Formula & System & Theory & Remark & Final kinetic energy of the scattered Br atom [eV] & Energy ratio E$_1$/E$_0$ of the scattered Br projectile [%] & Exit angle of the scattered Br from the surface normal [degrees] & Total scattering angle of reflected Br with respect to the incident beam direction [degrees] \\
\hline
Br-terminated Si(100)-(2×1) (one Br per dimer atom) & one impact of a neutral 25 eV Br atom, incident along the surface normal, on a trajectory passing 0.93 Å from the Br atom 2.1 Å above the top and 0.70 Å from the Si atom at the top, substrate at 0 K & r2SCAN molecular dynamics & not checked against measurements; one trajectory, not a mean & 0.22 & 0.9 & 46 & 134 \\